First-principles data

[transition-state theory on HSE06-D3(BJ)//r2SCAN+rVV10] amorphous WO3 with 4.1 OH per nm² (a model of tungsten's native oxide), reaction Mo(C6H6)2 → Mo(C6H6)* + C6H6, 1.46 nm² cell, gas at 10 Pa (remark: r2SCAN+rVV10 missed its lab check on sticking probabilities; a lower path may exist; a structure isn't fully relaxed; an electron probably moves on adsorption; an upper limit; from a constrained structure, not a true saddle; its electronic state is in doubt; may be too low, as electrons probably enter the slab's coarsely sampled conduction band; one patch of a glass that a learned potential made; the adsorbed molecule is an ion; with estimated vibrations): log10 of the net rate per site in s⁻¹, ignoring competing reactions (150 °C) = -4.6, log10 of the net rate per site in s⁻¹, ignoring competing reactions (250 °C) = -1.8, log10 of the net rate per site in s⁻¹, ignoring competing reactions (350 °C) = -1.3, log10 of the net rate per site in s⁻¹, ignoring competing reactions (450 °C) = -1.1
[ωB97M-V//ωB97X-D3(BJ)] gaseous In(allyl)Me, name: (allyl)(methyl)indium: In 5p share of the orbital emptied by vertical ionization = 34 %, C 2p share of the orbital emptied by vertical ionization = 30 %, In 5s share of the orbital emptied by vertical ionization = 24 %, share of the orbital emptied by vertical ionization that lies outside the free atoms' occupied shells = 6 %, root-mean-square radius of the orbital emptied by vertical ionization = 2.2 Å
[r2SCAN+rVV10] wurtzite GaN with La on 8.33% of the cation sites, (0001) film at -1% biaxial strain, one quasi-random Ga44La4N48 cell (remark: this method missed its lab check): optical permittivity perpendicular to c = 5.76, optical permittivity along c = 5.97
[PBEsol] Mn substituting for Al at the (112)[1-10] symmetric tilt grain boundary in θ-CuAl2, one solute atom per 0.83 nm² (remark: not checked against measurements): segregation energy from a substitutional site in bulk CuAl2 (negative if bound) (most stable site) = -0.53 eV
[PBEsol ΔSCF on r2SCAN+rVV10 geometries] clean β-Si3N4(0001) surface, C atom (bonded to H and 2 C) of intact adsorbed aniline, surface coverage 0.67 nm⁻² (remark: its lab check passed, but had no case like this; the surface is metastable, as it has a lower form): core-level C 1s binding energy (from the vacuum level of the adsorbate-free surface, calibrated to one measured line) = 290.62 eV
[r2SCAN + spin-orbit coupling] Heusler Cu2ZrAl (Fm-3m) (remark: not checked against measurements): Fermi surface area summed over both spins = 24.8 Å⁻², mean Fermi velocity = 7.54 ×10⁵ m/s, density of states at the Fermi level = 0.306 states/(eV atom)
[r2SCAN on r2SCAN+rVV10 geometries] amorphous InGaZnO4 bearing 6.9 OH groups per square nanometer, Ga atom (in CH3Ga; bonded to C, and to 3 O of the surface) of the adsorbed product of the step O-H* + O-GaMe2* → (O)2GaMe* + CH4 (earlier: GaMe3 binds at O-H and loses Me as CH4), surface coverage 0.86 nm⁻² (remark: one small patch, and a learned potential made the glass; the surface is metastable, as it has a lower form; the product may have lower forms): Bader charge of Ga (ground state) = 1.65 e, Bader charge of Ga (with the core hole, counting its charge) = 1.99 e, adsorbate's gain of Bader electrons with the core hole (which overstates the charge transfer) = 0.40
[HISS] F-doped amorphous In-Zn-O (one F_O, In:Zn = 1:3), O site, originally CN = 4 with r(Zn–O) = 1.99, 2.02 Å and r(In–O) = 2.13, 2.30 Å (remark: a learned potential made the glass; not checked against measurements; one site in one model): reaction energy of filling the O vacancy (negative if favourable) (from ½F2, charge 0 when empty and +1 when filled, Fermi level at the conduction band minimum) = -4.09 eV, reaction energy of filling the O vacancy (negative if favourable) (from ½F2, charge +2 when empty and +1 when filled, Fermi level at the conduction band minimum) = -4.33 eV
[B2GP-PLYP-D3(BJ)//ωB97X-D3(BJ)] the gas-phase dissociative electron attachment e⁻ + SeCl(OEt) → SeCl + OEt⁻ (remark: not checked against measurements): thermochemical threshold energy at 0 K = 0.74 eV
[PBEsol on r2SCAN+rVV10 geometries] 8-cation-layer free-standing (11-20) slab of hexagonal wurtzite AlN (P63mc), bare surfaces (remark: not checked against measurements): surface energy (mean of both faces) = 2.44 J/m2, energy relative to the bulk wurtzite (P63mc) phase = 509.2 meV per cation, magnitude of the difference between its faces' vacuum levels = 0.01 eV
[PBEsol] LiPtAl2 (Fm-3m), r2SCAN structure: ballistic conductance per area (across the (001) plane) = 0.688 ×10¹⁵ S/m², ballistic conductance per area (across the (110) plane) = 0.693 ×10¹⁵ S/m², ballistic conductance per area (across the (111) plane) = 0.725 ×10¹⁵ S/m²
[RPBE//r2SCAN+rVV10] surface of amorphous Al2O3, initially clean, with HCl adsorbed at an areal density of 7.2 nm⁻², removal of one surface atom as H2O(g), lateral cell area of 1.11 nm² (remark: not checked against measurements; a rebuilt layer, which a real surface needn't reach; an upper bound; one patch of a glass that a learned potential made): removal energy (at the easiest site found, with any ligands taken from the surface) = 0.79 eV
[RPBE//r2SCAN+rVV10] clean copper (111) surface, reaction BuCCH → C6H9* + H* (by C-H scission; BuCCH = 1-hexyne), lateral cell area: 0.88 nm² (remark: not checked against measurements): reaction energy (from the separated reactants to the adsorbed products) = 0.27 eV
[scalar-relativistic Hartree-Fock] neutral Cs atom interacting with a neutral Ir atom in vacuum, spin-polarized (unrestricted), lowest state found (remark: unlike r2SCAN's): net number of unpaired spins (0.6 Å apart) = 4, net number of unpaired spins (1 Å apart) = 2, net number of unpaired spins (2 Å apart) = 2
[scalar-relativistic Hartree-Fock] neutral Ne atom interacting with a neutral Si atom in vacuum, lowest state found, E(AB) − E(A) − E(B) (remark: not checked against measurements): interaction energy (0.1 Å apart) = 10484.2 eV, interaction energy (0.125 Å apart) = 7368.2 eV, interaction energy (0.15 Å apart) = 5451.9 eV, interaction energy (0.2 Å apart) = 3263.1 eV, interaction energy (0.25 Å apart) = 2073.4 eV, interaction energy (0.3 Å apart) = 1372.5 eV
[LAK on r2SCAN geometries] amorphous In-Ga-Zn oxide (In:Ga:Zn = 4:2:3), In atom (neighbours O at 2.05, 2.08, 2.11, 2.20 and 2.22 Å; H at 2.18 Å; nearest metal Ga at 3.23 Å; 2.18 Å from the defect) at interstitial H (charge 0; as H on metal; nearest metals In at 2.0 Å, In at 2.2 Å, Ga at 2.3 Å, In at 2.5 Å and In at 3.3 Å) (remark: a learned potential made the glass; the isotropic part lacks core polarization; this form is never the stable one in HSE06): isotropic ¹¹⁵In hyperfine coupling = -156 MHz, principal ¹¹⁵In hyperfine value (smallest in size) = -151 MHz, principal ¹¹⁵In hyperfine value (middle in size) = -154 MHz, principal ¹¹⁵In hyperfine value (largest in size) = -163 MHz